DFT results

Crystal	Symmetry	Functional	Result	experiment
SrCuN	Pnma	r2SCAN	elastic constant (C11) 114 GPa; elastic constant (C12) 47.8 GPa; elastic constant (C13) 57.0 GPa; elastic constant (C22) 113 GPa; elastic constant (C23) 57.2 GPa; elastic constant (C33) 116 GPa	-
Bi₂O₈PuSr	Cmmm, No. 65	HSE06	calculated band gap 0.00 eV	-
CInSc₂ MAX phase	-	r2SCAN	bulk modulus 90 GPa	-
Sc3Au2In	P4/mmm	r2SCAN	mean Bader charge (Sc) 1.57 e; mean Bader charge (Au) -1.74 e; mean Bader charge (In) -1.22 e	-
PtC₈H₁₂S₄	P1̄, No. 2	r2SCAN+rVV10	hole mass (at 8° from [1−1−1]) 0.47 m_e; hole mass (at 12° from [11−1]) 1.2 m_e; hole mass (at 18° from a) 2.8 m_e	-
Sc4GaAsSe2	P2/m	r2SCAN	formation energy -1.48 eV/atom	-
Na₃Pa₂Te₆Y	C2/m, No. 12	r2SCAN+rVV10	net magnetic moment 0.00 μB/atom	-
C10H15NO2S	P21	r2SCAN+rVV10	quadrupole coupling size (S) 5.71 MHz; highest NQR line (S) 3.08 MHz	-
cobaltous sulfate (CoSO₄)	P3₁21, No. 152	r2SCAN+U	largest spin moment within a sphere 2.55 μB	CoSO4 (β, Pnma): ordered moment 3.8 μB (for Co, 4.2 K)
Fe4Pd4Pt	I4/mmm	r2SCAN	formation energy -0.13 eV/atom	-
AuCl₂HK₄	P2/m, No. 10	r2SCAN+rVV10	formation energy -1.22 eV/atom	-
Cd₂HgSSe₂	Cmc2₁, No. 36	r2SCAN+rVV10	hole mass (along b) 0.86 m_e; hole mass (along a) 1.1 m_e; hole mass (along c) 1.3 m_e	-
Br₃HgTl	P2₁/m, No. 11	r2SCAN+rVV10	energy above hull 24 meV/atom; cohesive energy 2.21 eV/atom; density 6.51 g/cm³; formation energy with spin-orbit coupling -0.663 eV/atom	-
Ag₂Cl₈NaSe	P2/m, No. 10	r2SCAN+rVV10	electron mass (along b) 2.8 m_e; electron mass (at 10° from [101]) 15 m_e	-
BiCaSbZn₂	P3m1, No. 156	r2SCAN+rVV10	bulk modulus 48 GPa	-
In₂Ti	Cmmm, No. 65	r2SCAN	permittivity at 633 nm (ε1) 3.6; permittivity at 633 nm (ε2) 23	-